Within hybrid DFT (HSE06), Mg2Al2Se4S [P-3m1] is found to have a calculated VBM–CBM gap of 2.4 eV.
Within r2SCAN+rVV10, a (110) slab of AlZr3N4 [Pm-3m] is found to have a surface energy of 1.5 J m⁻².
Within DFT (r2SCAN), a (21-1) slab of HfTi12Sn3O32 [C2] is found to have a surface energy of 1.2 J m⁻².
Within DFT (r2SCAN), Pa3Al [I4/mmm] is found to have an E_f of -0.1 eV per atom.
ordered In0.5Ga0.5Se [P3m1] was studied in an optimally tuned hybrid (PBE-based), where its SR exact-exchange weight from optimal tuning equals 31.3 % and its quadratic spread of the Wannier function used to tune the functional equals 5.25 Å².
A (100) slab of In(TeO3)F [P21/c] was studied in r2SCAN+rVV10, where its ionization potential (semilocal DFT) equals 7.20 eV and its semilocal EA equals 3.68 eV.
Within DFT (r2SCAN), Ta4Nb3Pt [P4/mmm] is found to have a hydrogen adsorption energy calculated with the r²SCAN functional of -1.12 eV, an adsorption energy of OH calculated with the r²SCAN functional of -2.232 eV and a ΔE(H*) − ΔE(OH*) computed with r2SCAN of 1.11 eV.
Ni21Sb2P6 [Fm-3m] was studied in DFT (r2SCAN), where its crystallographic density D_x equals 8.25 g cm⁻³, its decomposition energy (negative if stable) equals 20 meV per atom, its cohesive energy E_c equals 4.62 eV per atom and its Fermi-level density of states equals 0.52 per eV per atom.